Computed values

[r²SCAN] InRu₂La₂ (Immm, No. 71): lightness (L*) = 78, redness (a*) = 1, CIELAB b* = -1, C*_ab = 1
[r²SCAN] AlNi₇Ca₂P₃ (I4̄m2, No. 119) (remark: metallic, and in good metals electrons carry most of the heat): bulk modulus divided by modulus of rigidity = 2.29, v_l = 6.27 km s⁻¹, transverse acoustic velocity = 3.29 km s⁻¹, average sound speed v_avg = 3.68 km s⁻¹, Debye temperature T_D = 458 K, minimum lattice thermal conductivity = 1.2 W/(m K)
[r²SCAN] OsAsTe (P21/c): energy above the ground-state hull = 0.0 meV per atom, cohesive energy of the solid = 4.69 eV/atom, mass density = 10.82 g/cm^3, E_form (SOC) = -0.254 eV/atom; vs observed: density 10.99 g/cm³ (arsenopyrite type, 298 K, X-ray density)
[r²SCAN] CuRhLa₃ (P2₁/c, No. 14): average Bader charge of La = 1.04 e, average Bader charge of Rh = -1.71 e, average Bader charge of Cu = -1.40 e
[r²SCAN] RuYCa₂O₆ (Pc, No. 7): average Bader volume per Ca atom = 11.4 Å^3, average Bader volume per Y atom = 12.7 Å^3, average Bader volume per Ru atom = 9.7 Å^3, average Bader volume per O atom = 13.5 Å^3
[r²SCAN] Ga₁₆Ir₇Sc₆ (Fm3̄m, No. 225): bulk modulus = 145 GPa
[r²SCAN] SnIn₂PtIr₂Y₃ (Amm2, No. 38): unscreened Drude plasma energy = 3.57 eV, minimum principal-axis bare plasma energy ħω_p,min = 2.74 eV, lowest plasmon frequency = 14.27 eV, α_s (opaque sample) = 45 %, luminous transmittance of a 10 nm thick film = 28 %, spectral width of the indefinite-permittivity range = 0.00 eV
[r2SCAN+rVV10] C18H12O14Yb2 (P-1): calculated VBM–CBM gap = 0.76 eV